Computed values

At the PBEsol with a finer k-mesh on r2SCAN+rVV10 geometries level, the Au(001)/P4mm-BaTiO3(001)/Au(001) junction in short circuit (17 cation planes thick, ending in TiO2, fcc Au strained to fit the film, abrupt single-domain model) (remark: the same calculation in r2SCAN+rVV10 missed its lab check; sensitive to the k-mesh; carriers spilled into the film in r2SCAN+rVV10, so barriers and fields reflect a pinned band edge, not the interface; includes any change in the interface's bonding) shows an n-type SBH difference between polarization states (away from minus toward the electrode) of 0.21 eV.
According to TASK on r2SCAN+rVV10 geometries, a shorted capacitor of polar (Pca21) Hf0.5Zr0.5O2 (001) between Ti-ended TiN(111) electrodes (10 cation planes thick, ordered alloy, rock-salt TiN strained to fit the film, abrupt single-domain model, polarization counted from cubic fluorite) (remark: the same calculation in r2SCAN+rVV10 missed its lab check; includes any change in the interface's bonding) has an n-type SBH difference between polarization states (away from minus toward the electrode) of 0.49 eV.
At the PBEsol with a finer k-mesh on r2SCAN+rVV10 geometries level, the Pt(001)/P4mm-PbTiO3(001)/Pt(001) junction in short circuit (17 cation planes thick, ending in TiO2, fcc Pt strained to fit the film, abrupt single-domain model, with Zr in place of all the outermost cations at its top interface, at the top electrode) (remark: the same calculation in r2SCAN+rVV10 missed its lab check; a band edge is near the Fermi level in r2SCAN+rVV10, so carriers may spill into the film; includes any change in the interface's bonding) shows an n-type SBH difference between polarization states (away from minus toward the electrode) of -1.10 eV.
At the LDA on r2SCAN+rVV10 geometries level, a polar Pca2_1 Hf0.5Zr0.5O2(001) slab between the W faces of two WN(0001) electrodes shorted together (8 cation layers thick, ordered alloy, NiAs-type WN strained to match the film, abrupt interfaces, single domain, polarization relative to cubic fluorite) (remark: the same calculation in r2SCAN+rVV10 missed its lab check; the electrode is strained by up to 7.2%; includes any change in the interface's bonding) shows an n-type SBH difference between polarization states (away from minus toward the electrode) of 0.06 eV.
According to TASK on r2SCAN+rVV10 geometries, an orthorhombic (Pca2_1) Hf0.5Zr0.5O2(111) ferroelectric capacitor with Ru(0001) electrodes at zero bias (6 cation planes thick, ordered alloy, at +2% biaxial strain, hcp Ru strained to fit the film, abrupt single-domain model, polarization counted from cubic fluorite) (remark: the same calculation in r2SCAN+rVV10 missed its lab check; includes any change in the interface's bonding) has an n-type SBH difference between polarization states (away from minus toward the electrode) of -0.19 eV.
At the PBEsol on r2SCAN+rVV10 geometries level, a shorted BaTiO3 FeCAP (P4mm phase, (001) orientation) with RuO2-terminated SrRuO3(001) on both sides (single-domain BaO-terminated slab at -3% biaxial misfit strain, 17 cation layers thick, cubic perovskite SrRuO3 constrained to the slab's in-plane lattice, abrupt contacts) (remark: the same calculation in r2SCAN+rVV10 missed its lab check; sensitive to the k-mesh; sensitive to spin; carriers spilled into the film in r2SCAN+rVV10, so barriers and fields reflect a pinned band edge, not the interface; includes any change in the interface's bonding) shows an n-type SBH difference between polarization states (away from minus toward the electrode) of 1.24 eV.
At the TASK on r2SCAN+rVV10 geometries level, an orthorhombic (Pca2_1) Hf0.5Zr0.5O2(001) ferroelectric capacitor with W(110) electrodes at zero bias (8 cation planes thick, ordered alloy, bcc W strained to fit the film, abrupt single-domain model, polarization counted from cubic fluorite, with Nb in place of all the outermost cations and 1/2 O added for each outermost cation at its top interface, at the bottom electrode) (remark: the same calculation in r2SCAN+rVV10 missed its lab check; includes any change in the interface's bonding) shows an n-type SBH difference between polarization states (away from minus toward the electrode) of -0.42 eV.
According to PBEsol with a finer k-mesh on r2SCAN+rVV10 geometries, a wurtzite Al0.67Sc0.33N(0001) film sandwiched between two Al(111) electrodes under short-circuit boundary conditions (8 cation planes thick, ordered alloy with zigzag chains of the rarer cation, fcc Al strained to fit the film, abrupt single-domain model, with 1 N removed and 1 O added for each outermost cation at its top interface, at the top electrode) (remark: the same calculation in r2SCAN+rVV10 missed its lab check; an electrode reconstructed; carriers spilled into the film in r2SCAN+rVV10, so barriers and fields reflect a pinned band edge, not the interface; includes any change in the interface's bonding) has an n-type SBH difference between polarization states (away from minus toward the electrode) of 0.87 eV.
At the LDA on r2SCAN+rVV10 geometries level, an orthorhombic (Pca2_1) Hf0.5Zr0.5O2(001) ferroelectric capacitor with Zr(0001) electrodes at zero bias (tFE = 8 cation layers, ordered cations, hcp-Zr strained to the FE lattice, abrupt monodomain model, P vs. cubic fluorite) (remark: the same calculation in r2SCAN+rVV10 missed its lab check; the electrode is strained by up to 6.6%; an electrode reconstructed; includes any change in the interface's bonding) shows an n-type SBH difference between polarization states (away from minus toward the electrode) of -0.44 eV.
At the r2SCAN+rVV10 level, a polar Pca2_1 Hf0.5Zr0.5O2(001) slab between the Ti faces of two TiB2(0001) electrodes shorted together (8 cation layers thick, ordered alloy, AlB2-type TiB2 strained to match the film, abrupt interfaces, single domain, polarization relative to cubic fluorite) (remark: this method missed its lab check; a band edge is near the Fermi level in r2SCAN+rVV10, so carriers may spill into the film; includes any change in the interface's bonding) shows an n-type SBH difference between polarization states (away from minus toward the electrode) of 0.60 eV, an n-type Schottky barrier shift for P away from the electrode relative to P toward it, rescaled to a thick ferroelectric layer of 0.70 eV and an effective charge-screening length l_eff of 0.057 angstrom.
At the RPBE on r2SCAN+rVV10 geometries level, a capacitor at V = 0 (film: wurtzite Al0.67Sc0.33N (0001), both electrodes: TiN (111) with Ti termination) (8 cation planes thick, ordered alloy with zigzag chains of the rarer cation, rock-salt TiN strained to fit the film, abrupt single-domain model, with 2/3 N added for each outermost cation at its top interface, at the bottom electrode) (remark: the same calculation in r2SCAN+rVV10 missed its lab check; the electrode is strained by up to 5.6%; an electrode reconstructed; includes any change in the interface's bonding) shows an n-type SBH difference between polarization states (away from minus toward the electrode) of -0.99 eV.
According to PBEsol with a finer k-mesh on r2SCAN+rVV10 geometries, a wurtzite AlN(0001) film sandwiched between two Pd(110) electrodes under short-circuit boundary conditions (thickness = 8 cation planes, misfit strain applied to the fcc Pd electrodes, abrupt interfaces and a single domain assumed) (remark: the same calculation in r2SCAN+rVV10 missed its lab check; includes any change in the interface's bonding) has an n-type SBH difference between polarization states (away from minus toward the electrode) of 0.82 eV.
According to LDA on r2SCAN+rVV10 geometries, a shorted PbTiO3 FeCAP (P4mm phase, (001) orientation) with SrO-terminated SrRuO3(001) on both sides (17 cation layers, TiO2-terminated, cubic perovskite SrRuO3 strained to match the film, abrupt interfaces, single domain) (remark: the same calculation in r2SCAN+rVV10 missed its lab check; sensitive to spin; carriers spilled into the film in r2SCAN+rVV10, so barriers and fields reflect a pinned band edge, not the interface; includes any change in the interface's bonding) has an n-type SBH difference between polarization states (away from minus toward the electrode) of 1.26 eV.
According to TASK on r2SCAN+rVV10 geometries, a Pca2_1 Hf0.5Zr0.5O2(111) ferroelectric capacitor with Mo(111) electrodes under short-circuit boundary conditions (6 cation layers, ordered cation arrangement, mismatch taken up by straining the bcc Mo, abrupt interfaces, no domain walls, P = 0 taken at cubic fluorite) (remark: the same calculation in r2SCAN+rVV10 missed its lab check; the electrode is strained by up to 7.2%; includes any change in the interface's bonding) has an n-type SBH difference between polarization states (away from minus toward the electrode) of -0.37 eV.
According to TASK on r2SCAN+rVV10 geometries, a shorted capacitor of wurtzite Al0.67Sc0.33N (0001) between Pt(111) electrodes (8 cation planes thick, ordered alloy with zigzag chains of the rarer cation, fcc Pt strained to fit the film, abrupt single-domain model, with 1/3 N removed and 1/3 O added for each outermost cation at its top interface, at the bottom electrode) (remark: the same calculation in r2SCAN+rVV10 missed its lab check; includes any change in the interface's bonding) has an n-type SBH difference between polarization states (away from minus toward the electrode) of -0.43 eV.
According to PBEsol with a finer k-mesh on r2SCAN+rVV10 geometries, a shorted capacitor of wurtzite AlN (0001) between W(111) electrodes (8 cation planes thick, bcc W strained to fit the film, abrupt single-domain model) (remark: the same calculation in r2SCAN+rVV10 missed its lab check; includes any change in the interface's bonding) has an n-type SBH difference between polarization states (away from minus toward the electrode) of 0.21 eV.
At the RPBE on r2SCAN+rVV10 geometries level, a shorted capacitor of wurtzite Zn0.67Mg0.33O (0001) between Al(111) electrodes (8 cation planes thick, ordered alloy with zigzag chains of the rarer cation, fcc Al strained to fit the film, single domain) (remark: the same calculation in r2SCAN+rVV10 missed its lab check; an electrode reconstructed; an interface reacted; carriers spilled into the film in r2SCAN+rVV10, so barriers and fields reflect a pinned band edge, not the interface; includes any change in the interface's bonding) shows an n-type SBH difference between polarization states (away from minus toward the electrode) of 0.05 eV.
At the PBEsol on r2SCAN+rVV10 geometries level, a wurtzite Al0.67Sc0.33N(0001) film sandwiched between two Mo(110) electrodes under short-circuit boundary conditions (8 cation planes thick, ordered alloy with zigzag chains of the rarer cation, bcc Mo strained to fit the film, abrupt single-domain model, with 1 N added for each outermost cation at its top interface, at the bottom electrode) (remark: the same calculation in r2SCAN+rVV10 missed its lab check; an electrode reconstructed; includes any change in the interface's bonding) shows an n-type SBH difference between polarization states (away from minus toward the electrode) of -0.16 eV.